With HSE06, we obtain for YTaGa (P4/nmm) (remark: doubtful: it includes the strain energy of another functional's geometry) a formation enthalpy of -0.46 eV per atom.

Calculations on TaRu3 (P63/mmc) with RPA@r²SCAN yield a formation enthalpy of -0.19 eV per atom.

Calculations on potassium lithium fluoride (KLi<sub>2</sub>F<sub>3</sub>) (Immm) (+1.6% isotropic strain within the (010) plane) with HSE06 yield a maximum distance from K to its first-shell neighbors of 3.529 Å and an out-of-plane strain normal to (010) of -1.480 %.

Calculations on the Rh-Pt compound RhPt<sub>5</sub> (C2/m) with PET-MAD-S 1.6 (machine-learned potential) yield a bulk modulus B<sub>0</sub> of 222 GPa.

Calculations on the Sr-Pt-Al compound SrPt<sub>3</sub>Al<sub>2</sub> (P6/mmm) with rev-vdW-DF2 (remark: without LO-TO splitting) yield an ω<sub>max</sub>(Γ) of 373 cm-1.

Calculations on HfTaTi4 (C2/m) with SevenNet-l3i5 (machine-learned potential) yield a V/N of 18.3 Å^3/atom.

With r2SCAN, we obtain for potassium zinc fluoride (K<sub>3</sub>ZnF<sub>6</sub>) (P-1) (+3% isotropic strain within the (001) plane) a lattice parameter a of 6.168 Å, a cell length b of 6.175 Å, a c-axis length of 6.014 Å, a D<sub>calc</sub> of 3.012 g/cm3, an average nearest-neighbor distance ⟨d<sub>NN</sub>⟩ of 2.138 Å and a smallest first-neighbour distance of fluorine of 1.929 Å.

Calculations on Ag2MgSnS3Se (Cm) with PBEsol yield a VRH shear modulus G of 14.44 GPa, an E<sub>Hill</sub> of 39.98 GPa, a VRH Poisson's ratio of 0.385, a polycrystalline longitudinal elastic wave velocity v<sub>l</sub> of 4.087 km/s and a transverse sound velocity v<sub>t</sub> of the polycrystalline aggregate of 1.770 km/s.

Calculations on the Ti-Cr-Ni-Al compound TiCrNiAl (F-43m) (under uniaxial strain of -2.4% in the [001] direction) with PBEsol yield a V/N of 12.7 Å^3/atom.

With HSE06, we obtain for Cd<sub>5</sub>HgS<sub>4</sub>Te<sub>2</sub> (P1) a computed direct band gap of 1.147 eV.

With r2SCAN, we obtain for Ca3YPt4Cd2 (C2) a V/N of 22.1 Å^3/atom.

Calculations on TiVW2 (Cmmm) with MACE-MPA-0 (machine-learned potential) yield a bulk modulus B<sub>0</sub> of 222 GPa.